Calculated properties

## Ta(NtBu)(NEt2)3 adsorbed on bare TiN(111), ending in Ti, non-dissociative adsorption, θ = 0.68 nm⁻²
r2SCAN+rVV10 results
remark: the slab's magnetism is unchecked; the slab's magnetism is probably much exaggerated; at best metastable, as a reacted form is lower in r2SCAN+rVV10
shortest bond from adsorbate Ta to surface Ti: 2.89 Å
shortest bond from adsorbate C to surface Ti: 2.48 Å
shortest bond from adsorbate N to surface Ti: 2.18 Å
shortest bond from adsorbate H to surface Ti: 2.07 Å
largest change in Ta-N bond length on adsorption: 0.239 Å
largest change in C-H bond length on adsorption: 0.065 Å